DFT results

At the rVV10 level, CI3F3Sn [C2/m] shows an average first-shell bond length around the Sn site of 2.275 angstrom.

According to AM05, La₃Li₂Sn₂ [No. 71] ((001) biaxial strain, ε = +1.2%) has a calculated electronic band gap of 0.00 eV.

At the PBEsol level, ordered In₀.₅Al₀.₅P₀.₅Sb₀.₅ [No. 47] shows a cell volume per atom of 20.8 Å³/atom.

At the PET-OMat-S (machine-learned potential) level, NaHg₂GaS₄ [No. 1] shows a cell volume per atom of 25.6 Å³/atom.